{"compound": "CsRb2Al3F12", "space_group": "R-3m", "method": "r2SCAN", "F 2p electron count per atom (filled states)": 5.7, "occupied F 2p band center relative to the valence band maximum [eV]": -1.91}
{"compound": "Ba4BiScTi4O15", "space_group": "Cmmm", "method": "r2SCAN", "average volume of barium atoms by Bader partitioning [Å³]": 20.5, "average volume of bismuth atoms by Bader partitioning [Å³]": 18.3, "average volume of scandium atoms by Bader partitioning [Å³]": 7.7, "average volume of titanium atoms by Bader partitioning [Å³]": 6.9, "average volume of oxygen atoms by Bader partitioning [Å³]": 12.3}